Computed values

hexagonal YSc₃N₂ [P6₃/mmc] (at 8 GPa) was studied in DFT (PBEsol), where its electronic DOS in a window of about ±0.4 eV centered on the Fermi energy equals 0.658 states/eV per atom.

NbP6O12 [R-3] (-1.2% biaxial strain in the (0001) plane) was studied in DFT-LDA, where its electronic DOS in a window of about ±0.4 eV centered on the Fermi energy equals 0.266 states/eV per atom.

C14 Os₂Y (+3.6% biaxial strain in the (0001) plane) was studied in DFT (r2SCAN), where its electronic DOS in a window of about ±0.4 eV centered on the Fermi energy equals 0.952 states/eV per atom, its strain energy Es equals 30.70 meV per atom and its mean in-plane stress (negative in compression) equals 8.132 GPa.

cubic Al₄Co₈Nb₃Hf [Pm3̄m] was studied in AM05, where its electronic DOS in a window of about ±0.4 eV centered on the Fermi energy equals 0.645 states/eV per atom, its spin polarization ratio near the Fermi energy equals 10.53 % and its largest local spin magnetic moment μ_spin equals 0.845 μB.

Cu2ZnSnS4 [Aem2] was studied in DFT (PBEsol), where its electronic DOS in a window of about ±0.4 eV centered on the Fermi energy equals 0.262 states/eV per atom and its ΔE relative to the I4̄ configuration equals 74.22 meV per atom.

C8H6N2O2Te4 [P-1] (-1.5% biaxial strain in the (010) plane) was studied in rVV10, where its electronic DOS in a window of about ±0.4 eV centered on the Fermi energy equals 0.100 states/eV per atom, its strain energy Es equals 0.876 meV per atom and its mean in-plane stress (negative in compression) equals -0.659 GPa.

trigonal Al₁₀WTi [P312] (+1.5% biaxial strain in the (0001) plane, other dimensions held) was studied in DFT (PBEsol), where its electronic DOS in a window of about ±0.4 eV centered on the Fermi energy equals 0.507 states/eV per atom, its spin polarization ratio near the Fermi energy equals -4.41 %, its strain energy Es equals 5.684 meV per atom and its mean in-plane stress (negative in compression) equals 3.721 GPa.

Hf4ZrSTe9 [Cm] was studied in DFT (r2SCAN), where its electronic DOS in a window of about ±0.4 eV centered on the Fermi energy equals 0.202 states/eV per atom.

FeCo2Ni2Pt [Amm2] (Amm2 order with 50% unlike pairs) was studied in DFT (PBEsol), where its electronic DOS in a window of about ±0.4 eV centered on the Fermi energy equals 1.085 states/eV per atom, its spin polarization ratio near the Fermi energy equals -46.78 %, its largest local spin magnetic moment μ_spin equals 2.693 μB and its ΔE relative to the Cm configuration equals 7.797 meV per atom.

Within DFT (PBEsol), orthorhombic Zn₃Pt₅ [Pbam] is found to have an electronic DOS in a window of about ±0.4 eV centered on the Fermi energy of 0.537 states/eV per atom, an arithmetic mean of the Voigt and Reuss shear moduli of 72.74 GPa, a Hill-averaged Young's modulus of 196.7 GPa, an isotropic Poisson ratio (VRH) of 0.352, an aggregate compressional wave velocity VP of 4.322 km/s and a speed of sound (shear waves, polycrystal) of 2.067 km/s.

orthorhombic Ir₇Nb₅ [Pmm2] (at 12 GPa) was studied in mTASK (remark: doubtful: the average over energy may be far from the value at the Fermi level itself, and can even change the other way), where its electronic DOS in a window of about ±0.4 eV centered on the Fermi energy equals 0.701 states/eV per atom.

Within TASK, trigonal TiNi [P31m] (remark: doubtful: the average over energy may be far from the value at the Fermi level itself, and can even change the other way) is found to have an electronic DOS in a window of about ±0.4 eV centered on the Fermi energy of 0.842 states/eV per atom.